DFT results

* BiGa2AlN4 (Fmm2): MACE-MPA-0 (machine-learned potential) energy relative to the I-4 ordering -10.88 meV atom⁻¹
* Ag4Cl2IBr (Ama2): HSE energy relative to the I-4 ordering 5.895 meV atom⁻¹
* Li<sub>2</sub>TlGaSe<sub>4</sub> (#42): LDA (remark: doubtful: it includes the strain energy of another functional's geometry) energy relative to the I-4 ordering 7.587 meV atom⁻¹
* Hg2SnSiAs4 (Ama2): optB88-vdW (remark: doubtful: it includes the strain energy of another functional's geometry) energy relative to the I-4 ordering 82.25 meV atom⁻¹